DFT results

* Hg3Zn5S7Se (space group P3m1): r2SCAN calculated smallest direct gap 0.730 eV